formula  space group  theory  result
Pb$_2$AgIBr$_4$  C2/m  r2SCAN+rVV10  I 5p-band center vs. VBM (occupied states) -1.18 eV; Br 4p PDOS per atom integrated over occupied states 5.4; Br 4p-band center vs. VBM (occupied states) -2.28 eV
orthorhombic RbSm2CuSe4  Cmcm  r2SCAN+rVV10  Se 4p-band center vs. VBM (occupied states) -2.65 eV
PbSrCs$_2$Cl$_6$  Fm$\bar{3}$m  r2SCAN+rVV10  Cl 3p-band center vs. VBM (occupied states) -1.71 eV
AgLaBaTeSe$_2$  Cmcm  r2SCAN+rVV10  Se 4p-band center vs. VBM (occupied states) -1.91 eV
AuLaSrTe$_3$  Cmcm  r2SCAN+rVV10  Te 5s-band center vs. VBM (occupied states) -10.85 eV; Te 5p PDOS per atom integrated over occupied states 4.8; Te 5p-band center vs. VBM (occupied states) -2.31 eV
K3TlBr4  I4/mmm  r2SCAN+rVV10  Br 4p-band center vs. VBM (occupied states) -1.88 eV
GaBaSbS$_4$  P2$_1$/m  r2SCAN+rVV10  Sb 5s-band center vs. VBM (occupied states) -7.98 eV; Sb 5p PDOS per atom integrated over occupied states 2.3; S 3p PDOS per atom integrated over occupied states 4.8; S 3p-band center vs. VBM (occupied states) -2.00 eV
NaAgPuBr6  P-31c  r2SCAN+U  Br 4p-band center vs. VBM (occupied states) -1.78 eV
Cs2Li2PuS4  C2/m  r2SCAN+rVV10  S 3p-band center vs. VBM (occupied states) -1.64 eV
rhombohedral NaAg2SbCl6  R3  r2SCAN+rVV10  Cl 3p-band center vs. VBM (occupied states) -2.75 eV
C$_{20}$H$_{14}$SSe  P$\bar{1}$  r2SCAN+rVV10  S 3p-band center vs. VBM (occupied states) -2.61 eV
Fr$_2$AgCmCl$_6$  Fm$\bar{3}$m  r2SCAN+rVV10  Cl 3p-band center vs. VBM (occupied states) -2.51 eV
Pb$_6$Se$_5$S  C2/m  r2SCAN+rVV10  S 3p-band center vs. VBM (occupied states) -2.70 eV
SrGe$_2$As$_2$  P4$_2$mc  r2SCAN+rVV10  As 4p-band center vs. VBM (occupied states) -2.95 eV
Al$_2$CdTe$_2$Se$_2$  P1  r2SCAN+rVV10  Te 5p-band center vs. VBM (occupied states) -1.84 eV; Se 4p PDOS per atom integrated over occupied states 4.7; Se 4p-band center vs. VBM (occupied states) -2.48 eV
Np$_2$LiKTe$_4$  Cmcm  r2SCAN+rVV10  Te 5s-band center vs. VBM (occupied states) -10.90 eV; Te 5p PDOS per atom integrated over occupied states 4.7; Te 5p-band center vs. VBM (occupied states) -2.50 eV
NaPb2ICl4  C2/m  r2SCAN+rVV10  Cl 3p-band center vs. VBM (occupied states) -2.58 eV
IrBiCl$_6$  C2  r2SCAN+rVV10  Cl 3p-band center vs. VBM (occupied states) -3.40 eV
NpSe$_2$Br$_2$  C2/m  r2SCAN+rVV10  Br 4p-band center vs. VBM (occupied states) -2.52 eV
Li5AsS4Br2  Amm2  r2SCAN  Br 4p-band center vs. VBM (occupied states) -1.65 eV
PbBa$_2$Te$_3$  Immm  r2SCAN+rVV10  Te 5s-band center vs. VBM (occupied states) -9.49 eV; Te 5p PDOS per atom integrated over occupied states 5.1; Te 5p-band center vs. VBM (occupied states) -0.98 eV
SmTl$_2$P$_2$S$_7$  C2/c  r2SCAN+rVV10  S 3p-band center vs. VBM (occupied states) -2.26 eV
AgLa$_2$RbTe$_4$  Cmcm  r2SCAN+rVV10  La 4f-band center vs. VBM (occupied states) -1.01 eV; Te 5s PDOS per atom integrated over occupied states 1.7; Te 5s-band center vs. VBM (occupied states) -10.18 eV; Te 5p PDOS per atom integrated over occupied states 4.7; Te 5p-band center vs. VBM (occupied states) -1.69 eV
CdCeBr$_6$  C2/m  r2SCAN+rVV10  Br 4p-band center vs. VBM (occupied states) -1.28 eV